Computed values

Crystal & Symmetry & System & Functional & Remark & Result \\
\hline
oxygen vacancy near the HfO$_2$/GaAs(110) interface & - & 3.2 Å into the amorphous HfO2 from interface 1, the upper (110) face of GaAs against HfO2, at a site bonded to 4 Hf & HSE06 & one site in one model; this method missed its lab check & A$_{iso}$(177Hf) of the atom with the highest spin population, q = +1 97.6 MHz \\
W at the Σ3 (111)[1-10] symmetric tilt grain boundary (coherent twin) in fcc Rh & - & 1.33 solute atoms per nm² & PBEsol & the same calculation in r2SCAN missed its lab check & lowest segregation energy E$_{seg}$,min with respect to the most stable solute site in bulk Rh (negative if bound) -0.07 eV \\
α-cristobalite SiO2(101) with 4.9 single silanols per nm² & - & band of the Si-O stretch of OH bonded to Si (the lower in wavenumber of 2 such; one mode per cell) at the reacting site after the step Mg-O-H* + Hf(NMe2)4 → Mg-O-Hf(NMe2)3* + HNMe2 (earlier: MgCp2 binds at O-H and loses Cp as CpH, then H2O replaces the grafted group's Cp with OH, releasing CpH), 1.6 nm² cell & rev-vdW-DF2 & the product may have lower forms & average length of the stretching bonds 1.643 angstrom \\
zirconium trialuminide & I4/mmm & random distribution of interstitial carbon, D023 structure, 5.8 per 100 lattice sites, atoms at rest, averaged over directions & LDA + Kubo-Greenwood on PBEsol geometries & not checked against measurements & electrical resistivity in the T → 0 limit 43.1 μΩ cm; residual resistivity per unit defect concentration 7.5 μΩ cm per % of sites \\
In-Zn-O in the amorphous phase (In:Zn at. ratio 1:2) & - & O atom (bonded to 4 Zn at 1.93 to 2.02 Å), defect-free, quenched sample 3 & r2SCAN & such values missed their lab check; a learned potential made the glass & C_Q (e²qQ/h) of ¹⁷O 1.91 MHz; quadrupolar asymmetry 0.64 \\
monoclinic HfO2 & P21/c & Sr on Hf's site next to a vacancy of O, charge +1, spin 1/2, on the O site with 3 Hf at a mean 2.08 Å, about C1 symmetry, nucleus: O with 3 Hf at 2.04 to 2.20 Å, 2.97 Å from the atom with the most spin & HSE06 & this charge is never the stable one & isotropic ¹⁷O HFCC -2.89 MHz; anisotropic part b of the ¹⁷O hyperfine interaction (A∥ = a$_{iso}$ + 2b) -3.34 MHz; ¹⁷O quadrupolar coupling constant C$_Q$ 1.34 MHz; η$_{EFG}$ 0.89; net spin within the atom's Voronoi cell 0.018 electrons; integrated s spin density inside the atomic PAW sphere 0.001 electrons \\
substitutional N on an O site near the amorphous HfO$_2$/amorphous InGaZn$_4$O$_7$ interface & - & 0.2 Å into the amorphous InGaZn4O7 from interface 2, at a site bonded to 2 Hf + 1 Zn & HISS & one site in one model; a metastable level in HSE06; the glass itself may hold the carrier; includes a wider rearrangement of the stack; not converged with the cell's size; the same calculation in HSE06 missed its lab check & (+3/+2) charge transition level above the a-InGaZn$_4$O$_7$ VBM 3.36 eV \\
Si diffusion along the Σ13 (510)[001] symmetric tilt grain boundary in bcc Mo & - & - & RPBE & the same calculation in r2SCAN missed its lab check & Q ∥ [001] (incl. any defect formation) 2.31 eV \\
AlAs:Zn (F-43m, [Zn] = 1.4×10²¹ cm⁻³, 6.25% of the Al sublattice) & - & periodic array of neutral dopants, at the undoped r2SCAN lattice, no spin-orbit coupling & HSE06 on r2SCAN geometries & not checked against measurements & root-mean-square matrix element for hole scattering by dopants, multiplied by the cell volume, at wavevector transfer 0.78 Å⁻¹ and 0.18 eV from the band edge 82 eV Å³ \\
pristine tungsten (110) substrate & - & Co atom (in C5H5Co; bonded to 5 C, and to 4 W of the surface) of the adsorbed product of the step Co(C5H5)(CO)* → Co(C5H5)* + CO* (earlier: CoCp(CO)2 dissociates at its bond to CO), coverage 0.88 per nm² & r2SCAN on r2SCAN+rVV10 geometries & the product may have lower forms & Q$_{Bader}$ of Co (ground state) -0.15 e; net Bader charge of the core-ionized cobalt atom, core-hole charge included -0.15 e; number of electrons gained by the adsorbate on core-hole formation from Bader analysis, which overestimates the charge transfer 0.96 \\
In-Ga-O in the amorphous phase (In:Ga at. ratio 1:5) & - & O atom (bonded to 3 Ga; 3.08 Å from the defect) at an O vacancy holding two H (charge 0; as two H on metals; the missing O was bonded to 3 Ga; nearest metals Ga at 1.9 Å, Ga at 1.9 Å, Ga at 2.1 Å, Ga at 3.1 Å and Ga at 3.6 Å) & r2SCAN & such values missed their lab check; a learned potential made the glass & C_Q (e²qQ/h) of ¹⁷O 2.99 MHz; quadrupolar asymmetry 0.34 \\
pristine (111) facet of Ir & - & ordered monolayer of the carboxylic acid C7HF5O2 (R-COOH → RCOO* + ½ H2, R = pentafluorophenyl), 3.93 molecules per nm², 2 per cell & rev-vdW-DF2 & this kind of calculation missed its lab check & film thickness from the topmost atom of the uncoated substrate to the topmost atom of the monolayer, ignoring hydrogen 8.3 angstrom \\
the reaction SiH4* → SiH3* + H* on Ru(10-15) precovered with 1.8 acac per nm² & - & 1.69 nm² cell, acac: acetylacetonate & rev-vdW-DF2 & this method missed its lab check on clean surfaces' barriers; an adsorbed state may be short-lived; it may split as it lands & activation energy (E$_a$) relative to the adsorbed reactant state 0.00 eV \\
rs-AlN with 12.5 cation% Sr and 12.5 cation% Ti & - & stress-free, one quasi-random Al36Sr6Ti6N48 cell & PBEsol & the same calculation in r2SCAN+rVV10 missed its lab check & energy relative to the wurtzite phase 278.0 meV per formula unit \\
reaction Ni(tmeda)Cl* → NiCl* + tmeda* on Al-terminated Ni2Al3(10-11) & - & tmeda: tetramethylethylenediamine & harmonic transition-state theory on optB88-vdW//rev-vdW-DF2 & the same calculation in rev-vdW-DF2 missed its lab check on barriers; the saddle is mainly another motion than the bond's breaking & log10(k$_1$/s⁻¹), forward step, T = 200 °C 7.1; log10(k$_1$/s⁻¹), forward step, T = 300 °C 8.2; log10(k$_1$/s⁻¹), forward step, T = 400 °C 8.9; lg(k$_{rev}$/s⁻¹) at 300 °C, site-normalised, unit coverages 10.0 \\
Sr-doped polar orthorhombic Hf$_{0.5}$Zr$_{0.5}$O$_2$ (Pca2₁) with Sr on 3.12% of cation sites and charge-compensating vacancies on 1.56% of O sites & - & (001) film at -1% biaxial strain, one quasi-random Zr16Hf15SrO63 cell, uniform polarization reversal with the polar and spacer layers swapping roles & PBEsol & not checked against measurements & energy barrier for polarization reversal 58.8 meV per formula unit; end-point energy difference of the switching path (final minus initial) at fixed dopant arrangement 23.1 meV per formula unit; c-axis spontaneous polarization, half the polarization change on switching 52.6 μC cm⁻² \\
short-circuited capacitor of tetragonal P4mm PbZr$_{0.5}$Ti$_{0.5}$O$_3$(001) with Rh-terminated RhAl(001) electrodes & - & 16 cation planes thick, ending in (Zr,Ti)O2 below and PbO above, ordered alloy, CsCl-type RhAl strained to fit the film, abrupt single-domain model, polarized away from the top interface & r2SCAN+rVV10 & the same calculation in HSE06 missed its lab check; the electrode is strained by up to 5.2%; a band edge is near the Fermi level in r2SCAN+rVV10, so carriers may spill into the film & Φ$_n$ (P pointing away from the interface) 1.57 eV; electron injection barrier at the electrode to which the polarization points -0.01 eV; hole Schottky barrier height with polarization pointing away from the interface 1.26 eV; p-type Schottky barrier with polarisation pointing towards the interface 2.84 eV \\
diffusion of the pair of substitutional Cl and a vacancy on Si sites along the (110) twin boundary in MnP-type NiSi & - & - & RPBE & not checked against measurements & ΔE$_{seg}$ (reference: same defect in bulk NiSi, negative = segregation favored) -1.14 eV \\
4H-silicon carbide & P6$_3$mc & complex formed by a magnesium-on-silicon substitution and a titanium-on-silicon substitution (Mg$_\text{Si}$–Ti$_\text{Si}$), 4H polytype, charge -1, C1 symmetry, atom: the defect's Mg, with 4 C as neighbours & r2SCAN & - & on-site force constant along the stiffest axis (all other atoms fixed) 14.1 eV/Å²; on-site IFC (intermediate axis, other atoms fixed) 12.8 eV/Å²; smallest eigenvalue of the on-site force-constant matrix with all other atoms held fixed 10.4 eV/Å² \\
a 4-atom Zn cluster on bare GaN(10-10) & - & lowest form found, unreacted with the surface & HSE06+D3(BJ)//r2SCAN+rVV10 & the same calculation in r2SCAN+rVV10 missed its lab check & E$_b$/n relative to isolated adatoms (positive = attractive) 0.12 eV; per-atom atomisation energy of the adsorbed cluster into gas-phase atoms, leaving the clean slab 1.22 eV; fragmentation energy, N → 2 + 2 atoms, both fragments adsorbed 0.68 eV \\
gaseous GeH(OH)3 & - & name: trihydroxygermane & G0W0@ωB97X-D3(BJ)//ωB97X-D3(BJ) & - & binding energy of the occupied level numbered 7 from the HOMO, degenerate sets counted once 17.4 eV; binding energy of the occupied level numbered 8 from the HOMO, degenerate sets counted once 19.8 eV \\
fluorinated (111) surface of cubic bixbyite In$_2$O$_3$, 3.4 F atoms/nm² & - & reaction In* + en(g) → In(en)* (en = ethylenediamine) at a top In atom (originally bonded to 3 O and 3 F), 1.78 nm² cell & r2SCAN+rVV10 & not checked against measurements & reaction energy ΔE for taking up the ligand -1.65 eV \\
argutite (germania) & - & complex formed by an antimony-on-germanium substitution and an oxygen-site vacancy (Sb$_\text{Ge}$–V$_\text{O}$), in its lowest form at each charge & DD-r2SCAN & the pair may not be bound; not checked against measurements & (+3/+1) CTL above the VBM 1.81 eV; pressure derivative of the (+3/+1) level position above the valence-band maximum -11 meV/GPa; pressure coefficient of the energy separation from the (+3/+1) level up to the CBM 63 meV/GPa \\
a Si dangling bond (backed by two C and one N) with B in place of the Si near the interface of nitrided SiO2 on 4H-SiC(11-20) & - & 0.7 Å into the 4H-SiC from interface 1 & HISS & one site in one model; shallow levels aren't counted & thermodynamically stable charge state over the entire 4H-SiC band gap 0.00 e \\